DFT results

## orthorhombic Zn₂Cd₂SSe₂Te (space group Amm2)
WC results
remark: doubtful: it includes the strain energy of another functional's geometry
heat of formation: -0.54 eV per atom

## monoclinic Cu₂ZnSiS₃Te (space group Cm)
LDA results
V/N: 19.0 Å³ per atom

## cubic LiZrRhGe (space group F4̄3m)
LMBJ results
reciprocal of the direction-averaged inverse hole effective mass: 0.991 m_0

## Ru2O3 (space group R-3c)
GFN1-xTB (tight binding) results
remark: without LO-TO splitting
highest phonon wavenumber at q = 0 (without LO–TO splitting): 437 cm-1